When the reaction Mn(iPr-amd)2 → Mn(iPr-amd)* + iPr-amd* (Mn(iPr-amd)2 = bis(N,N'-diisopropylacetamidinato)manganese) at a full inhibitor layer of aniline (bound by aniline → C6H6N* + ½ H2; 4.5 per nm²) on pristine (100) surface of TiN (1.78 nm² cell, gas at 10 Pa) is calculated with transition-state theory on r²SCAN+rVV10 (remark: not checked against measurements; a structure isn't fully relaxed; a surface atom is drawn up, over an unknown barrier; from a constrained structure, not a true saddle; the final products' energy is unknown; with estimated vibrations), the log10 of net reaction events per site per second at 150 °C, disregarding competing reactions is -86.2, the log10 of net reaction events per site per second at 250 °C, disregarding competing reactions is -70.6 and the log10 of net reaction events per site per second at 350 °C, disregarding competing reactions is -60.0.
We ran r²SCAN+rVV10 on the reaction MoOCl4 → MoCl4* + O* on Ru(0001), with a full layer of H in fcc hollows (1.01 nm² cell) and found that its dTS(Mo–O) of the bond cleaved in the reaction is 2.90 Å and its TS imaginary frequency (lower bound) is 34 cm^-1.